Calculated properties

We ran HISS on Cu2AsTe (space group P-6m2) and found that its lowest optical phonon at the zone centre (negative if imaginary) is 63.83 cm⁻¹.
We ran DFT-PBEsol on CuCaGeH (space group P4/nmm, No. 129) and found that its lowest optical phonon at the zone centre (negative if imaginary) is 59.67 cm⁻¹, its resistivity from phonons at 300 K (in the basal plane) is 27.11 μΩ cm, its resistivity from phonons at 300 K (along c) is 222.7 μΩ cm, its electron-phonon coupling constant λ is 0.830 and its electrons' mean free path at 300 K is 3.634 nm.
We ran DFT (r2SCAN) on ordered Mg$_{0.2}$Cd$_{0.4}$Hg$_{0.4}$Te (space group Imm2, No. 44) and found that its lowest optical phonon at the zone centre (negative if imaginary) is 20.61 cm⁻¹.
When Mo$_8$Ta (space group I4/mmm, No. 139) (P = 4.5 GPa) is calculated with MACE-MPA-0 (machine-learned potential), the lowest optical phonon at the zone centre (negative if imaginary) is 131.3 cm⁻¹.
We ran rVV10 on solid hydrogen peroxide (HO) (space group P41212) (+0.8% biaxial strain in the (110) plane) and found that its lowest optical phonon at the zone centre (negative if imaginary) is 98.36 cm⁻¹.
When ordered In$_{0.8}$Al$_{0.2}$P$_{0.8}$Sb$_{0.2}$ (space group Imm2, No. 44) is calculated with PET-OMAD-S (machine-learned potential), the lowest optical phonon at the zone centre (negative if imaginary) is 39.80 cm⁻¹.
We ran DFT (r2SCAN) on iridarsenite (iridium diarsenide) (space group P2$_1$/c, No. 14) and found that its lowest optical phonon at the zone centre (negative if imaginary) is 105.1 cm⁻¹, its mean lattice thermal conductivity at 300 K is 29.42 W/(m K) and its mean lattice thermal conductivity at 300 K with a single isotope of each element is 29.56 W/(m K).
When ordered Cd$_{0.625}$Hg$_{0.125}$Zn$_{0.25}$Te (space group P3m1, No. 156) is calculated with PET-OMAD-S (machine-learned potential), the lowest optical phonon at the zone centre (negative if imaginary) is 14.06 cm⁻¹, the mean lattice thermal conductivity at 300 K is 1.591 W/(m K), the lattice thermal conductivity across the c axis at 300 K is 1.813 W/(m K), the lattice thermal conductivity along the c axis at 300 K is 1.148 W/(m K) and the mean lattice thermal conductivity at 300 K with a single isotope of each element is 1.608 W/(m K).
When ZnCu$_6$Ni (space group P4/mmm, No. 123) is calculated with MACE-MPA-0 (machine-learned potential), the lowest optical phonon at the zone centre (negative if imaginary) is 110.4 cm⁻¹.
When SrNiGeZn$_2$ (space group Cmcm, No. 63) is calculated with MACE-MPA-0 (machine-learned potential), the lowest optical phonon at the zone centre (negative if imaginary) is 52.45 cm⁻¹.
When BaSeCl (space group Immm, No. 71) is calculated with DFT-PBEsol, the lowest optical phonon at the zone centre (negative if imaginary) is 29.80 cm⁻¹, the mean electronic relative permittivity is 4.118 and the long-wavelength refractive index (mean over directions) is 2.029.
We ran DFT-PBEsol on Cu$_5$Si (pentacopper silicide) (space group P-62m, No. 189) and found that its lowest optical phonon at the zone centre (negative if imaginary) is 124.1 cm⁻¹.
We ran DFT (LDA) on In$_3$AgAs$_2$S$_2$ (space group P-4m2, No. 115) (P = 4.5 GPa) and found that its lowest optical phonon at the zone centre (negative if imaginary) is 10.26 cm⁻¹.
We ran DFT (r2SCAN) on ZnSiO$_3$ (zinc metasilicate) (space group Amm2, No. 38) and found that its lowest optical phonon at the zone centre (negative if imaginary) is 77.30 cm⁻¹.
We ran DFT (LDA) on ordered SbSeBr$_{0.75}$Cl$_{0.25}$ (space group Cm, No. 8) and found that its lowest optical phonon at the zone centre (negative if imaginary) is 25.75 cm⁻¹.
When B$_2$PAs (space group Pmc2$_1$, No. 26) (+2.4% equibiaxial strain in (001), other strain components zero) is calculated with PET-OMat-S (machine-learned potential), the lowest optical phonon at the zone centre (negative if imaginary) is 140.0 cm⁻¹.